Simulation summary

Calculations on the gas-phase reaction W(iBu)F5 → WF5 + iBu with a collision-limit estimate on CCSD(T)//PBE0-D3(BJ) (remark: not checked against measurements) yield a log10 of an upper bound on the high-pressure rate constant in s⁻¹ (200 °C) of -0.6, a log10 of an upper bound on the high-pressure rate constant in s⁻¹ (300 °C) of 3.2 and a log10 of an upper bound on the high-pressure rate constant in s⁻¹ (400 °C) of 5.8.
Calculations on the gas-phase reaction GeEt4 → GeEt3 + Et with a collision-limit estimate on PBE0-D3(BJ) (remark: not checked against measurements) yield a log10 of an upper bound on the high-pressure rate constant in s⁻¹ (200 °C) of -13.2, a log10 of an upper bound on the high-pressure rate constant in s⁻¹ (300 °C) of -7.2 and a log10 of an upper bound on the high-pressure rate constant in s⁻¹ (400 °C) of -3.1.